First-principles data

Q: What does PET-OMat-S (machine-learned potential) give for trigonal YTlPbI6 (P312, no. 149)?
A: The lowest optical phonon at the zone centre (negative if imaginary) is 14.81 cm⁻¹.